DFT results

| formula | space group | system | functional | calculated smallest direct gap [eV] |
|---|---|---|---|---|
| trigonal BaZrNb2O8 | P-3m1 | (10-10) face, 5.1 Å slab | GGA-PBEsol | 1.360 |
| monoclinic Rb2Cd2OSe2 | C2/m | - | LDA | 1.108 |